formula	system	theory	remark	reverse activation barrier from the separately adsorbed products [eV]	transition-state energy relative to the gas-phase reactant [eV]
SiH<sub>3</sub>CH<sub>3</sub>* → SiH<sub>2</sub>CH<sub>3</sub>* + H* step on Co/Si-terminated CoSi(100) carrying 0.6 preadsorbed 1,4-diisopropyl-1,4-diazabutadiene (iPr-dad) ligands per nm²	1.56 nm² cell, iPr-dad: 1,4-diisopropyl-1,4-diazabutadiene	optB88-vdW//rev-vdW-DF2	the same calculation in rev-vdW-DF2 missed its lab check on clean surfaces' barriers	0.68	-0.95